{"compound": "Mo7Ni3", "space_group": "C2/m", "system": "fixed Fe7Ni3 cell", "method": "HSE06", "calculated E_gap [eV]": 0.00}
{"compound": "Ba4SiCl4", "space_group": "C2/m", "method": "LMBJ", "calculated E_gap [eV]": 1.03}
{"compound": "21H-SiC", "space_group": "P3m1", "system": "-2% biaxial strain in the (0001) plane", "experimental value": "unstrained SiC (4H, P63mc): band gap 3.26 eV (below 5 K)", "method": "r2SCAN+D3(BJ)", "calculated E_gap [eV]": 1.86}
{"compound": "BaSrIn2P2", "space_group": "P-3m1", "method": "PBEsol", "calculated E_gap [eV]": 0.00}